First-principles data

crystal & case & functional & remark & log10 of the rate constant of the reaction from the adsorbed state in s⁻¹ (250 °C) \\
\hline
clean W(110) & reaction [C4H9S]* + Zr(NMe2)4 → NMe2* + [C4H9S]Zr(NMe2)3 (Zr(NMe2)4 = tetrakis(dimethylamido)zirconium) at a full inhibitor layer of butanethiol (bound by BuSH → C4H9S* + ½ H2; 6.1 per nm²), 1.48 nm² surface unit cell, gas-phase pressure of 10 Pa & transition-state theory on rev-vdW-DF2//r2SCAN+rVV10 & not checked against measurements; an inhibitor lifts off the surface, over an unknown barrier; from a constrained structure, not a true saddle; with estimated vibrations & -69.2 \\
clean Ru(0001) & reaction [C6H15O3Si]* + HfCp2Me2 → Me* + [C6H15O3Si]Hf(C5H5)2Me* (HfCp2Me2 = bis(cyclopentadienyl)dimethylhafnium) at a full inhibitor layer of trimethoxy(propyl)silane (bound by Si(nPr)(OMe)3 → SiC6H15O3* + ½ H2; 1.9 per nm²), less one molecule per cell,, 1.57 nm² surface unit cell, gas-phase pressure of 10 Pa & transition-state theory on rev-vdW-DF2//r2SCAN+rVV10 & not checked against measurements; from a constrained structure, not a true saddle; with estimated vibrations & -2.9 \\
a-HfO2 with a surface OH coverage of 6.7 per nm² & reaction O-H* + HfCpCl3 → O-Hf(C5H5)Cl2* + HCl (HfCpCl3 = trichloro(cyclopentadienyl)hafnium) at a full inhibitor layer of aniline (bound by aniline + OH* → C6H6N* + H2O; 4.2 per nm²), 1.19 nm² surface unit cell, gas-phase pressure of 10 Pa & transition-state theory on optB88-vdW//r2SCAN+rVV10 & not checked against measurements; a higher saddle may lie on the way; from a constrained structure, not a true saddle; one patch of a glass that a learned potential made; the products lie above the transition state; with estimated vibrations & -12.8 \\
a-SiO2 with a surface OH coverage of 4.1 per nm² & reaction O-H* + Mo(MeCp)(CO)2(NO) → O-Mo(CO)2(NO)* + MeCpH (Mo(MeCp)(CO)2(NO) = dicarbonyl(methylcyclopentadienyl)(nitrosyl)molybdenum) at a full inhibitor layer of acetic acid (bound by AcOH + OH* → C2H3O2* + H2O; 3.4 per nm²), 1.45 nm² surface unit cell, gas-phase pressure of 10 Pa & transition-state theory on rev-vdW-DF2//r2SCAN+rVV10 & not checked against measurements; one patch of a glass that a learned potential made; the slab has a lower form; with estimated vibrations & -11.4 \\
a-Si3N4 with 4.3 NH2/nm² and 4.3 NH/nm² & reaction Mo(CO)6 → Mo(CO)5* + CO at a full inhibitor layer of octylphosphonic acid (bound by OctPO3H2 + NH2* → PC8H18O3* + NH3; 4.3 per nm²), less one molecule per cell,, 1.16 nm² surface unit cell, gas-phase pressure of 10 Pa & transition-state theory on HSE06-D3(BJ)//r2SCAN+rVV10 & not checked against measurements; a structure isn't fully relaxed; from a constrained structure, not a true saddle; its edge-sharing tetrahedra may be unusually reactive; one patch of a glass that a learned potential made; the reference layer relaxed to a lower form; the slab has a lower form; with estimated vibrations & -47.3 \\
clean Cu(111) & reaction [C4H9S]* + Ru(chd)(CO)3 → [C4H9S]Ru(chd)(CO)2* + CO (Ru(chd)(CO)3 = tricarbonyl(1,3-cyclohexadiene)ruthenium) at a full inhibitor layer of butanethiol (bound by BuSH → C4H9S* + ½ H2; 6.1 per nm²), 1.48 nm² surface unit cell, gas-phase pressure of 10 Pa & transition-state theory on rev-vdW-DF2//r2SCAN+rVV10 & not checked against measurements; from a constrained structure, not a true saddle; with estimated vibrations & -59.6 \\
TiN (100), bare & reaction [C6H6N]* + Cu(dmap)2 → dmap* + [C6H6N]Cu(dmap) (Cu(dmap)2 = bis(1-dimethylamino-2-propoxo)copper) at a full inhibitor layer of aniline (bound by aniline → C6H6N* + ½ H2; 4.5 per nm²), 1.78 nm² surface unit cell, gas-phase pressure of 10 Pa & transition-state theory on r2SCAN+rVV10 & not checked against measurements; from a constrained structure, not a true saddle; its electronic state is in doubt; with estimated vibrations & -38.3 \\
a-Al2O3 with a surface OH coverage of 7.2 per nm² & reaction ZnEt2 → ZnEt* + Et* (ZnEt2 = diethylzinc), 1.11 nm² surface unit cell, gas-phase pressure of 10 Pa & transition-state theory on optB88-vdW//r2SCAN+rVV10 & r2SCAN+rVV10 missed its lab check on sticking probabilities; an approximate top, which may be no true saddle; one patch of a glass that a learned potential made; other bonds change too; the slab has a lower form; with estimated vibrations & 0.6 \\